First-principles data

Crystal & Case & Theory & Remark & ⁶⁷Zn quadrupole coupling constant (C_Q) [MHz] & Asymmetry η$_{Q}$ of the quadrupole coupling tensor \\
\hline
low-density a-InGaZnO$_{4}$ model with ρ = 5.24 g·cm⁻³ & Zn atom (neighbours O at 1.91, 1.96, 1.97 and 2.17 Å; nearest metal Zn at 3.02 Å; 2.62 Å from the defect) at interstitial H (charge +1; as a hydroxyl; nearest metals Zn at 2.4 Å, In at 2.6 Å, Zn at 2.6 Å, Zn at 2.8 Å and In at 2.9 Å) & HSE06 on r2SCAN geometries & such values missed their lab check; a learned potential made the glass & 29.2 & 0.27 \\